Calculated properties

Task: estimate the r²SCAN result for Ba2OI2 (space group P42/m).
Answer: volume 37.1 Å³ per atom

Q: What does r²SCAN give for Zr3Ti3NiTe2 (space group P-62m)?
A: The volume is 19.2 Å³ per atom.

Q: What does vdW-DF3-opt2 give for NaBiTeS (space group R3m)?
A: The volume is 27.8 Å³ per atom.

Q: What does r²SCAN+rVV10 give for Y₂PPo (space group R-3m, no. 166)?
A: The volume is 26.6 Å³ per atom.